1. HfTi2Si3 in C2/c: HSE12s+SOC (remark: doubtful: it includes the strain energy of another functional's geometry) E − E(C2 ordering) 1.763 meV atom⁻¹